Crystal	System	Functional	Remark	Result
polar orthorhombic ZrO2	point defect Mg_Zr	DD-RSH-CAM	this charge state isn't settled	d_min(Mg–O), q = +1 1.99 Å; displacement of Mg from the lattice site in charge state +1 0.31 Å
cubic La2O3	point defect Mg_La, substitutional site 8a, coordination number 6 with O ligands, mean bond length at the site 2.45 Å	DD-RSH-CAM	this charge state isn't settled	d_min(Mg–O), q = +3 1.96 Å; displacement of Mg from the lattice site in charge state +3 0.75 Å